gallium nitride, Fᵢ–Mn_Ga, charge -1, spin 2, about Cs symmetry, nucleus: Ga with 4 N at 1.94 to 1.95 Å, 3.19 Å from the atom with the most spin, mean of 2 alike
functional: HSE06
C_Q(⁶⁹Ga): 2.30 MHz
asymmetry of the EFG tensor: 0.75
net unpaired spin inside the atomic Voronoi polyhedron: 0.008 electrons
site-projected net spin of s character (PAW sphere): 0.004 electrons
N_p↑ − N_p↓ in the atom's PAW sphere: 0.005 electrons
N_d↑ − N_d↓ in the atom's PAW sphere: 0.001 electrons